First-principles data

Calculations on Ru₄Co (space group R3̄m, #166) with PET-OMat-S (machine-learned potential) yield a lowest zone-center optical phonon frequency (negative if imaginary) of 87.51 1/cm.
Calculations on InGa₃N₂Sb₂ (space group Cm, #8) with MACE-MPA-0 (machine-learned potential) yield a lowest zone-center optical phonon frequency (negative if imaginary) of 42.42 1/cm.
With MACE-MPA-0 (machine-learned potential), we obtain for HfTaN (space group P4/nmm) a lowest zone-center optical phonon frequency (negative if imaginary) of 93.80 1/cm.
Calculations on YSc₄ (space group I4/mmm, #139) with PET-OMAD-S (machine-learned potential) yield a lowest zone-center optical phonon frequency (negative if imaginary) of 82.44 1/cm.
With PBEsol, we obtain for In2S2Se (space group C2/c) a lowest zone-center optical phonon frequency (negative if imaginary) of 55.52 1/cm.
Calculations on SrCa4Au2 (space group P21/m) with PBEsol yield a lowest zone-center optical phonon frequency (negative if imaginary) of 16.94 1/cm.
Calculations on Zr₃NbN₃ (space group Cmcm, #63) with PBEsol yield a lowest zone-center optical phonon frequency (negative if imaginary) of 107.5 1/cm.
Calculations on Co₃Ga₂ (space group P4/mmm, #123) with r2SCAN (remark: doubtful) yield a lowest zone-center optical phonon frequency (negative if imaginary) of 82.03 1/cm.
With SevenNet-0 (machine-learned potential), we obtain for InGa₄N₂As₃ (space group R3m, #160) a lowest zone-center optical phonon frequency (negative if imaginary) of 33.03 1/cm.
With SOGGA, we obtain for Sc3AuGa2 (space group P4/mmm) a lowest zone-center optical phonon frequency (negative if imaginary) of 74.54 1/cm.
With PET-OMAD-S (machine-learned potential), we obtain for InAlBP₃ (space group P3m1, #156) a lowest zone-center optical phonon frequency (negative if imaginary) of 40.54 1/cm.
Calculations on BaAl₂S₄ (space group I422, #97) with MACE-MPA-0 (machine-learned potential) yield a lowest zone-center optical phonon frequency (negative if imaginary) of 41.78 1/cm.
Calculations on MnFe₂Ni₂ (space group R3̄m, #166) with MEAM (force field) yield a lowest zone-center optical phonon frequency (negative if imaginary) of 174.7 1/cm.
With MACE-MPA-0 (machine-learned potential), we obtain for FePt₂Ga (space group I4/mmm, #139) a lowest zone-center optical phonon frequency (negative if imaginary) of 65.28 1/cm.
Calculations on Rb2AgRhCl6 (space group Fm-3m) with PBEsol yield a lowest zone-center optical phonon frequency (negative if imaginary) of -28.55 1/cm.
With PET-MAD-S 1.6 (machine-learned potential), we obtain for Pd4Au4Ag (space group I4/mmm) a lowest zone-center optical phonon frequency (negative if imaginary) of 73.17 1/cm.
With PBEsol, we obtain for Y5CuIn4 (space group P4/mmm) a lowest zone-center optical phonon frequency (negative if imaginary) of 42.58 1/cm.
With PET-OMAD-S (machine-learned potential), we obtain for B₃N₂P (space group I4̄m2, #119) a lowest zone-center optical phonon frequency (negative if imaginary) of 357.1 1/cm.
Calculations on CoPdNi3 (space group R3m) with MACE-MPA-0 (machine-learned potential) yield a lowest zone-center optical phonon frequency (negative if imaginary) of 76.34 1/cm.
Calculations on Zn₂GaNO₂ (space group Cmc2₁, #36) with SevenNet-0 (machine-learned potential) yield a lowest zone-center optical phonon frequency (negative if imaginary) of 102.6 1/cm.
Calculations on La3Bi2S (space group P-3m1) with PBEsol yield a lowest zone-center optical phonon frequency (negative if imaginary) of 63.85 1/cm.
Calculations on Hf2NiGeSi (space group C2/m) with PBEsol yield a lowest zone-center optical phonon frequency (negative if imaginary) of 83.39 1/cm.
Calculations on Y₈Al (space group I4/mmm, #139) with PBEsol yield a lowest zone-center optical phonon frequency (negative if imaginary) of 78.16 1/cm.
Calculations on Pd₂AuBi₄ (space group R3̄m, #166) with PBEsol yield a lowest zone-center optical phonon frequency (negative if imaginary) of 45.88 1/cm.